First-principles data

compound & space group & system & theory & remark & result \\
\hline
gaseous ZnMe(SMe) & - & name: (methanethiolato)(methyl)zinc & binary-encounter-Bethe (BEB) theory on Hartree-Fock orbitals with an ωB97M-V threshold & not checked against measurements & total electron impact ionisation cross-section at 10 eV 0.308 Å²; total electron impact ionisation cross-section at 12 eV 1.12 Å²; total electron impact ionisation cross-section at 15 eV 2.61 Å²; total electron impact ionisation cross-section at 20 eV 5.43 Å²; total electron impact ionisation cross-section at 30 eV 9.19 Å²; total electron impact ionisation cross-section at 50 eV 12.1 Å² \\
AlN(10-10), with one OH on each top Al and one H on each top N & - & etch step *Al + *OH + HCl(g) → *Al-Cl + H2O(g) (HCl turning OH into H2O), 0.93 nm² cell & HSE06-D3(BJ)//r2SCAN+rVV10 & the saddle covers only a later part of the step; the surface is metastable, as it has a lower form & computed Eg of the thin slab at the TS, surface states included 5.84 eV \\
reaction of gaseous PtCl2(CO)2 with 3 SiH2Cl2(g) to give solid PtSi, 2 SiCl4(g), 2 CO(g) and 3 H2(g) & - & - & rev-vdW-DF2 & this method missed its lab check, putting depositions too far uphill & electronic energy of reaction -1.91 eV; reaction Gibbs energy at 200 °C with all gaseous species at partial pressures of 1 bar -3.52 eV; reaction Gibbs energy at 300 °C with all gaseous species at partial pressures of 1 bar -3.81 eV; reaction Gibbs energy at 400 °C with all gaseous species at partial pressures of 1 bar -4.10 eV \\
substitutional Si on the Sc site at the Σ5 (310)[001] symmetric tilt grain boundary in L1₂-ordered Al3Sc & - & ground-state solute position, one solute per 1.06 nm² of boundary & DFT-r2SCAN & - & shortest Si-Al distance from the solute 2.65 Å; shortest Si-Sc distance from the solute 2.68 Å; Si solute charge from Bader analysis -1.96 e; atomic volume of the Si solute (Voronoi) 16.3 Å3 \\
Pd2Al3 & P-3m1 & D513 structure, in tension along [0001], other stresses relaxed & DFT-r2SCAN & - & d_min(Pd–Al) at peak stress (neighbor pairs of the unstrained lattice) 2.56 Å; maximum Pd–Al bond length at peak stress (bonds as defined in the unstrained crystal) 3.30 Å; shortest interatomic distance d(Pd–Pd) at the highest stress for pairs that were neighbours before straining 3.18 Å; maximum Pd-Pd distance at maximum stress among pairs that are neighbors at zero strain 3.18 Å; shortest interatomic distance d(Al–Al) at the highest stress for pairs that were neighbours before straining 2.83 Å; maximum Al-Al distance at maximum stress among pairs that are neighbors at zero strain 3.21 Å \\
aqueous reaction SiF3(N(SiH3)2) + H2SO4 → SiF3(OS(O)2(OH)) + SiH3(NHSiH3) & - & 1 M in pure H2O, no dissociation, no explicit solvent waters & ωB97M-V/C-PCM//B3LYP-D4 & checked against only a few measurements & ΔG of reaction (25 °C) 6.0 kJ mol⁻¹ \\
Ni5Al3 & Cmmm & 0.2 at.% excess Ni, with the a axis shorter than b & r2SCAN + transition-state theory with r2SCAN vibrations & this method missed its lab check on diffusion in compounds; a lower path may exist & diffusion activation energy Q in the c direction at 300 °C for net transport of entire formula units (not tracer diffusion) 3.15 eV; log10 of the mass-transport (not tracer) diffusion coefficient of whole formula units in cm²/s at 100 °C along the c axis -42.7; log10 of the mass-transport (not tracer) diffusion coefficient of whole formula units in cm²/s at 300 °C along the c axis -28.3; log10 of the mass-transport (not tracer) diffusion coefficient of whole formula units in cm²/s at 400 °C along the c axis -24.1; D0 for net transport of whole formula units (not tracer), ∥ c 0.3 cm²/s; pressure-derived activation volume Va of the formula-unit mass-transport diffusivity (non-tracer), along [001] 0.86 atomic volumes \\
clean ruthenium (0001) surface & - & reaction [C2H5O]* + Hf(NEtMe)4 → NEtMe* + [C2H5O]Hf(NEtMe)3 (Hf(NEtMe)4 = tetrakis(ethylmethylamido)hafnium) at a full inhibitor layer of ethanol (bound by EtOH → C2H5O* + ½ H2; 5.7 per nm²), lateral cell area 1.57 nm², under 10 Pa of gas & transition-state theory on r2SCAN+rVV10 & not checked against measurements; an unconfirmed saddle; the separated products may be too high; with estimated vibrations & base-10 logarithm of the per-site net rate in s⁻¹ at 150 °C, assuming no competing reactions -23.4; base-10 logarithm of the per-site net rate in s⁻¹ at 250 °C, assuming no competing reactions -20.2; base-10 logarithm of the per-site net rate in s⁻¹ at 350 °C, assuming no competing reactions -18.1 \\
gaseous Si(NMe2)3(OH) & - & name: tris(dimethylamino)(hydroxy)silane & PBE0-D3(BJ)//ωB97X-D3(BJ) & not checked against measurements & IE_v 7.53 eV; adiabatic IP 7.01 eV \\
loss of one I atom from adsorbed MoOI3 to the Mo(110) surface, leaving MoOI2* and I* & - & - & r2SCAN+rVV10//rev-vdW-DF2 & this method puts whole depositions too far uphill & ΔE of reaction with adsorbates at infinite separation -0.24 eV \\
first transition state in the aqueous cleavage of the Al-O bond of [Al(OH)3-OSi(OH)3]⁻ (a cluster model of a silicate of Al) by HCl & - & 3 further explicit waters, etchant at 1 mol/L, its parts already together, a path on which the metal first binds the new group; at this point: Al-Cl forms and H transfer & B3LYP-D4/C-PCM & - & Al–O distance to the leaving group 1.905 Å; modulus of the imaginary frequency ωi 532 cm⁻¹; length of the forming Al–Cl bond 2.629 Å; entering group–reaction centre–leaving group angle 179 ° \\
Ni2Si & Pnma, orthorhombic & V_Ni–O complex, most favorable of the nonequivalent Ni sites, O surrounded by 2 Si and 2 Ni, counting the cost of creating the vacancy, chemical potentials of O from gaseous O2 and of Ni from its elemental phase & RPBE on rescaled r2SCAN geometries & not checked against measurements & energy of solution ΔE_sol (ZPE not included) 0.53 eV; ΔE_sol (with r2SCAN ZPE correction) 0.56 eV \\
gas-phase ion-pair formation e⁻ + iPrCpH → C8H11⁺ (SMILES C[C](C)C1=CC=CC1) + H⁻ + e⁻ & - & parent molecule: 1-isopropylcyclopentadiene & CCSD(T)//ωB97X-D3(BJ) & not checked against measurements & reaction threshold energy from thermochemistry at 0 K 9.00 eV \\
isolated neutral Br–Ag diatomic system & - & lowest state identified, atoms colliding head-on, vs. initial relative kinetic energy & scalar-relativistic MP2 & not checked against measurements & r_min at 1 eV 1.818 Å; r_min at 3 eV 1.741 Å; r_min at 10 eV 1.584 Å; r_min at 30 eV 1.378 Å; r_min at 100 eV 1.124 Å; r_min at 300 eV 0.899 Å \\
3C-SiC & - & Te atom occupying a C lattice site (Te_C) & r2SCAN with HSE06 band edges & an unsure finite-size correction; such peaks were too low in GaN & vertical emission energy for radiative hole capture by the +1 state 1.79 eV \\
CpH adsorbed on Al-terminated RuAl(100) & - & - & rev-vdW-DF2 & - & shortest adsorbate-to-substrate C–Al bond distance 2.11 Å; maximum C–C bond distance in the adsorbate 1.55 Å \\
180° domain wall on (010) in polar orthorhombic (Pca21) HfO2 & - & tetragonal mode not reversed, polar layers unshifted, strain ⊥ P: +3% along a, 0% along b & HSE06 on r2SCAN+rVV10 geometries & not checked against measurements; the step's two ends differ & barrier for rigid one-step wall motion, O staying in its cation tetrahedron 78.7 mJ/m² \\
isolated neutral Fe–Ag diatomic system & - & lowest-lying state found, classical elastic scattering, repulsive part of the interaction, vs. relative kinetic energy & scalar-relativistic CCSD(T) & not checked against measurements; less sure, as one determinant describes the pair poorly & transport cross section at 100 eV 4.10 Å²; transport cross section at 300 eV 2.52 Å²; transport cross section at 1000 eV 1.39 Å²; transport cross section at 3000 eV 0.755 Å² \\
amorphous indium gallium zinc oxide with an atomic ratio of In:Ga:Zn = 1:1:4 & - & O atom (bonded to 2 In, 1 Ga and 1 Zn at 1.91 to 2.20 Å), quenched structure 3, no defects & HSE06 on r2SCAN geometries & such values missed their lab check; a learned potential made the glass & C_Q(¹⁷O) 1.69 MHz \\
(-111) face of β-ZrF4 & - & reaction ZrBr2* + F* + SiBr4(g) → ZrBr3* + SiFBr3(g) at a top Zr atom (originally bonded to 6 F), cell area 1.80 nm² & ωB97M-V//r2SCAN+rVV10 & not checked against measurements; a state may be metastable & reaction energy of the ligand's uptake -0.05 eV \\
GaAs & - & Ag atom occupying a Ga lattice site (Ag_Ga), 1E20 defects/cc, defect charge -2, free-carrier scattering off & PBEsol (partly with r2SCAN force constants) + T-matrix and Boltzmann transport & the same calculation in r2SCAN missed its lab check on dopants that give free carriers; the defect's scattering is probably a little low & ⟨τph-def⁻¹⟩ at 0.5 THz (IFC perturbation only) 0.038 ns⁻¹; ⟨τph-def⁻¹⟩ at 1 THz (IFC perturbation only) 1.0 ns⁻¹; ⟨τph-def⁻¹⟩ at 1.5 THz (IFC perturbation only) 52 ns⁻¹; ⟨τph-def⁻¹⟩ at 2 THz (IFC perturbation only) 60 ns⁻¹; ⟨τph-def⁻¹⟩ at 3 THz (IFC perturbation only) 53 ns⁻¹; ⟨τph-def⁻¹⟩ at 4 THz (IFC perturbation only) 2.8 ns⁻¹ \\
ZnO & - & Er atom occupying a Zn lattice site (Er_Zn), 1E20 defects/cc, defect charge +1, free-carrier scattering off & PBEsol (partly with r2SCAN force constants) + T-matrix and Boltzmann transport & the same calculation in r2SCAN missed its lab check on dopants that give free carriers; the longest shear waves are probably too slow & mean inverse phonon lifetime at 0.5 THz from the defect mass difference alone 0.033 ns⁻¹; mean inverse phonon lifetime at 1 THz from the defect mass difference alone 0.64 ns⁻¹ \\
amorphous ternary oxide containing indium and zinc in a mole ratio of 1 to 1 & - & O atom (bonded to 3 In; to 4 In without the defect; 2.15 Å from the defect) at an O vacancy (charge +2; the missing O was bonded to 4 In; nearest metals In at 2.1 Å, In at 2.3 Å, In at 2.3 Å, In at 2.6 Å and Zn at 3.0 Å) & DFT-r2SCAN & not checked against measurements; a learned potential made the glass; without the cell's charged background, about 0.2 eV higher per unit of positive charge; with the core hole its sign may differ & initial-state contribution to the O 1s binding energy shift from the average over O atoms in the defect-free film 0.46 eV; initial-state oxygen 1s core-electron binding energy minus that of the same atom without the defect 0.20 eV \\
gaseous bis(N,N'-diisopropylacetamidinato)magnesium (Mg(iPr-amd)2) & - & Mg atom (bonded to 4 N), single molecule in vacuum & RPBE ΔSCF on r2SCAN+rVV10 geometries & its lab check passed, but lacked some of these elements; its calibration, in a metal, may not carry over & binding energy Eb of the magnesium 2p3/2 level with respect to the vacuum level on a scale anchored to one measured peak 54.77 eV \\
gaseous SiHClI & - & name: chloroiodosilyl radical & ωB97X-D3(BJ) & - & harmonic wave number ν̃ of vibration 1 of 6 in order of increasing energy 132 cm⁻¹; harmonic wave number ν̃ of vibration 2 of 6 in order of increasing energy 383 cm⁻¹; harmonic wave number ν̃ of vibration 3 of 6 in order of increasing energy 563 cm⁻¹; harmonic wave number ν̃ of vibration 4 of 6 in order of increasing energy 618 cm⁻¹; harmonic wave number ν̃ of vibration 5 of 6 in order of increasing energy 745 cm⁻¹; harmonic wave number ν̃ of vibration 6 of 6 in order of increasing energy 2215 cm⁻¹ \\
otherwise H-covered Ge(110) & - & reaction H2S(g) → SH* + H* (dissociative adsorption) at two bonded surface atoms (bare Ge and bare Ge), 1.36 nm² cell & transition-state theory on HSE06-D3(BJ)//r2SCAN+rVV10 with a CCSD(T) cluster correction & r2SCAN+rVV10 missed its lab check on barriers & log10 of the gas-surface reaction rate in s⁻¹ per free site at a reactant gas pressure of 1 Torr and 300 °C 2.8; log10 of the gas-surface reaction rate in s⁻¹ per free site at a reactant gas pressure of 1 Torr and 400 °C 2.7; log10 of the gas-surface reaction rate in s⁻¹ per free site at a reactant gas pressure of 1 Torr and 500 °C 2.6; log10 k (s⁻¹) for barrier crossing from the adsorbed state, 300 °C 7.9; log10 k (s⁻¹) for barrier crossing from the adsorbed state, 400 °C 8.6; log10 k (s⁻¹) for barrier crossing from the adsorbed state, 500 °C 9.1 \\
amorphous indium gallium zinc oxide with an atomic ratio of In:Ga:Zn = 1:1:2 & - & In atom (bonded to 6 O; 2.98 Å from the defect) at an O vacancy holding two H (charge +2; as one H on metal and a hydroxyl; the missing O was bonded to 1 In and 3 Zn; nearest metals Zn at 2.0 Å, Zn at 2.0 Å, In at 2.1 Å, Zn at 2.4 Å and Zn at 3.6 Å) & DFT-r2SCAN & such values missed their lab check, which had only other elements; a learned potential made the glass; the sign means little, as η is near 1 & ¹¹⁵In NQCC (C_Q) -164 MHz; η (EFG) 0.98 \\
aqueous-phase reaction between H2O and Si(OH)3(NHSiH3) forming SiH3(NH2) and Si(OH)4 & - & 1 M in pure H2O, no dissociation, no explicit solvent waters & ωB97M-V/C-PCM//B3LYP-D4 & checked against only a few measurements & ΔG of reaction (25 °C) -41.5 kJ mol⁻¹ \\
amorphous In-Zn oxide (In:Zn = 2:1) & - & In atom (neighbours O at 2.08, 2.12, 2.14 and 2.15 Å; H at 1.86 Å; nearest metal Zn at 3.13 Å; 1.86 Å from the defect) at an O vacancy holding two H (charge +1; as two H on metals; the missing O was bonded to 2 In and 2 Zn; nearest metals Zn at 2.1 Å, In at 2.3 Å, In at 2.5 Å, In at 3.0 Å and Zn at 3.3 Å) & HSE06 on r2SCAN geometries & a learned potential made the glass; the structure isn't a minimum in HSE06; this form is never the stable one in HSE06 & s-orbital spin population in the atom's PAW sphere -0.007 electrons; on-site p spin magnetisation within the PAW radius 0.000 electrons; d-projected spin population within the atomic PAW sphere 0.013 electrons \\
bare NiAl(110) & - & surface Ni atom (bonded to 6 Al and 4 Ni, and to Zn of the adsorbate; 0.2 Å below the adsorbate-free surface's top heavy atom; one of 2 alike) beside reacted ZnMe2 (split into CH3Zn (on Al and Ni) and CH3 (on Al and Ni)), coverage 1.08 per nm² & r2SCAN on r2SCAN+rVV10 geometries & other products may be lower & ground-state q_Bader(Ni) -1.70 e; net Bader charge of the core-ionized nickel atom, core-hole charge included -0.87 e \\
antipolar orthorhombic (Pbca) Hf0.5Zr0.5O2 with La on 6.25% of the cation sites, Al on 6.25% of the cation sites and compensating vacancies on 3.12% of the O sites & - & stress-free, one quasi-random Hf14Zr14La2Al2O62 cell & r2SCAN+rVV10 & - & volume per cation 33.54 Å3 \\
lone Pt adatom on a suspended h-BN sheet, one layer thick, with a tetravacancy of one N and its three neighbours, its 6 edge atoms replaced by O & - & - & HSE06+rVV10 on r2SCAN+rVV10 geometries & not checked against measurements & trans-sheet penetration energy barrier measured from the as-landed position 0.72 eV \\